First-principles data

Task: estimate the HSE06 result for BaMn2Ru4O11 in C2/c.
Answer: theoretical E_g (direct) 0.23 eV

Q: What does HSE06 give for monoclinic Ag2In2Te3S in C2?
A: The theoretical E_g (direct) is 1.03 eV and the theoretical band gap including spin-orbit coupling is 0.87 eV.

Q: What does HSE06 give for orthorhombic K2NaAlP2 in Ibam?
A: The theoretical E_g (direct) is 2.64 eV.

Q: What does HSE06 give for Sn4S5 in C2/m?
A: The theoretical E_g (direct) is 1.10 eV and the theoretical band gap including spin-orbit coupling is 1.09 eV.

Task: estimate the r²SCAN+U+rVV10 result for Fe7Sb10O18Br8 in P-1.
Answer: theoretical E_g (direct) 2.24 eV

Q: What does HSE06 give for hexagonal KLiBeH4 in P63?
A: The theoretical E_g (direct) is 6.52 eV.

Task: estimate the HSE06 result for tetragonal AgZn2AlS4 in I-42m.
Answer: theoretical E_g (direct) 3.09 eV

Task: estimate the HSE06 result for monoclinic In2Si2O7 (indium disilicate) in C2/m.
Answer: theoretical E_g (direct) 4.85 eV

Q: What does HSE06 give for Ca3SbN in Pm-3m?
A: The theoretical E_g (direct) is 1.09 eV.

Q: What does HSE06 give for orthorhombic Hf2MoO6 in Pbcn?
A: The theoretical E_g (direct) is 1.75 eV and the ρ is 8.46 g/cm³.

Q: What does HSE06 give for triclinic GaSiO3 in P1?
A: The theoretical E_g (direct) is 4.64 eV.

Q: What does HSE06 give for TaVO4 in I41md?
A: The theoretical E_g (direct) is 2.85 eV, the ρ is 7.42 g/cm³ and the formation energy ΔE_cp relative to the most competing phases is -39 meV/atom.